[HSE06] Lu₂Mo₄O₁₅ (space group No. 14): magnetic moment = 0.00 μB per atom
[r²SCAN+U] Li4CrCl6F (space group R3) (remark: the magnetic order is undecided): magnetic moment = 0.00 μB per atom
[r²SCAN] Zr₂Ru₃Ga₉ (space group No. 63): magnetic moment = 0.00 μB per atom
[revTPSS] HfZr3N4 (space group P-3m1): magnetic moment = 0.00 μB per atom